DFT results

Task: estimate the r²SCAN+rVV10 result for C$_{21}$H$_{14}$O$_2$S (P2$_1$, No. 4).
Answer: principal EFG component V$_{zz}$ at the S site -22.1 ×10²¹ V/m², quadrupole asymmetry parameter for sulfur 0.80, size of the S NMR quadrupolar coupling C$_Q$ 37.1 MHz and frequency of the uppermost S NQR line 20.5 MHz